non-crystalline In–Ga–Zn oxide with [In]:[Ga]:[Zn] = 2:2:1, O atom (bonded to 2 Ga and 1 Zn; 3.81 Å from the defect) at interstitial H (charge +1; as a hydroxyl; nearest metals Ga at 2.4 Å, In at 2.5 Å, Zn at 2.8 Å, Ga at 2.9 Å and In at 3.4 Å)
functional: LAK on r2SCAN geometries
remark: such values missed their lab check; a learned potential made the glass
¹⁷O quadrupole coupling constant (C_Q): 4.72 MHz

monoclinic ZrO2 (P21/c), As on Zr's site, charge -1, no free-carrier scattering, 1e20 defects/cm³, averaged over directions
functional: r2SCAN + T-matrix and Boltzmann transport
remark: this method missed its lab check on dopants that give free carriers; the defect's scattering is probably a little low; the host's anharmonic force constants fit less well than usual
loss of lattice thermal conductivity (LTC) at 300 K: 9.6 %
extra thermal resistivity at T = 300 K: 9.8 m K/kW

gaseous ReHCl4
functional: PBE0-D3(BJ)//ωB97X-D3(BJ)
remark: the singlet is spin-contaminated, so the true gap may be twice this; strong spin-orbit coupling is left out
ΔE_ST (singlet minus triplet): 29.8 kJ/mol

amorphous In-Zn oxide (In:Zn = 1:5), O atom (bonded to 1 In and 4 Zn; 2.71 Å from the defect) at an O vacancy holding two H (charge 0; as two H on metals; the missing O was bonded to 3 In; nearest metals In at 2.0 Å, In at 2.3 Å, In at 2.8 Å, Zn at 3.5 Å and Zn at 3.6 Å)
functional: HSE06 on r2SCAN geometries
remark: such values missed their lab check; a learned potential made the glass
¹⁷O quadrupole coupling constant (C_Q): 1.67 MHz